Simulation summary

Compound & Theory & Remark & Step attachment energy at the ascending step edge, relative to the terrace (negative if bound to the step) [eV] \\
\hline
single Mo atom adsorbed at a close-packed step of Nb(110) & RPBE & the adatom is metastable, as it's lower once it enters or rearranges the surface; the slab's magnetism may be an artefact & -1.019 \\
a single Mo adatom at an A step (with a square microfacet) of Pd(111) & RPBE & the adatom is metastable, as it's lower once it enters or rearranges the surface; functionals disagree on its spin; the slab's magnetism may be an artefact & -1.297 \\
single Fe atom adsorbed at a close-packed step of W(110) & RPBE & - & -0.324 \\
Ir/Pt(111) (single adatom, B step, triangular microfacet) & PBEsol & functionals disagree on its spin & -1.258 \\
isolated Mn adatom on Rh(111) at an A step (square microfacet) & r2SCAN+rVV10 & the slab's magnetism may be an artefact & -0.951 \\
a single Au adatom at a B step (with a triangular microfacet) of Ti(0001) & r2SCAN+rVV10 & - & -0.388 \\
single Rh atom adsorbed at a close-packed step of Ag(100) & r2SCAN+rVV10 & the adatom is metastable, as it's lower once it enters or rearranges the surface & -0.478 \\
a single Au adatom at a close-packed step of Au(100) & RPBE & - & -0.054 \\